{"compound": "AlIn5TeSe3S2", "system": "nanosheet", "method": "r2SCAN+D4", "remark": "doubtful: the cell and its end members may not have kept one structure", "enthalpy of mixing from the two-dimensional end members In6TeSe3S2 and Al6TeSe3S2 of the same structure type [meV per atom]": -9.281}